Calculated properties

Q: What does DFT-PBEsol give for the (11-20) surface of K6AsBi in P-6m2 (thickness t = 14.9 Å) (remark: doubtful)?
A: The work function φ is 2.7 eV.

Task: estimate the HSE12s result for a (10-10)-oriented film of GaY6As2 (thickness t ≈ 14 Å (ordered-cell indices)).
Answer: work function φ 2.9 eV

Q: What does DFT-PBEsol give for the (110) surface of Sn4Zn in Ccce (thickness t = 11.3 Å)?
A: The work function φ is 4.2 eV.

Q: What does r2SCAN+SOC give for the (110) surface of InCuAuHf in F-43m (thickness t = 6.9 Å)?
A: The work function φ is 4.6 eV.

Task: estimate the DFT-HSE06 result for the (100) surface of SrTaIr in P4/nmm (11.3 Å film).
Answer: work function φ 3.2 eV

Q: What does DFT (LDA) give for the (100) surface of AlGaPd in I4mm (thickness t = 10.0 Å)?
A: The work function φ is 4.7 eV.

Q: What does v2-sregTM give for the (11-20) surface of IrV2C in P6_3/mmc (thickness t = 7.1 Å)?
A: The work function φ is 4.3 eV.

Task: estimate the r2SCAN+D3(BJ) result for a free-standing 2D crystal of NbSiSe in P4/nmm (1 monolayer) (remark: doubtful).
Answer: work function φ 4.6 eV

Task: estimate the WC result for the (110) surface of VTiO4 in Pmma (thickness t = 5.3 Å).
Answer: work function φ 4.9 eV

Q: What does AM05 give for a (11-20)-oriented film of CuCo3 (slab thickness ca. 7 Å, Miller indices {110} in the underlying cubic lattice, Pt substitution at the outermost Cu positions)?
A: The work function φ is 4.2 eV.

Q: What does DFT-PBEsol give for the (001) surface of InZn2La in Pmma (thickness t = 23.0 Å)?
A: The work function φ is 3.6 eV.

Task: estimate the BLYP result for the (101) surface of CoGe2 in I4/mcm (3.8 Å film).
Answer: work function φ 4.2 eV